{"formula": "a-InGaZnO4 cooled at a rate of 270 × 10¹² K/s", "case": "O atom (neighbours Ga at 1.87 Å (which has 4 O), Ga at 1.94 Å (5 O), Zn at 1.99 Å (6 O), Ga at 2.17 Å (4 O); 2.43 Å from the defect) at interstitial H (charge -1; as H on metal; nearest metals Ga at 1.6 Å, Ga at 2.2 Å, In at 2.2 Å, Ga at 2.8 Å and Zn at 3.0 Å)", "xc": "HSE06 on r²SCAN geometries", "remark": "such values missed their lab check; a learned potential made the glass; usually not the lowest form at this charge", "quadrupole coupling C_Q of ¹⁷O [MHz]": -3.35, "field-gradient asymmetry η": 0.82}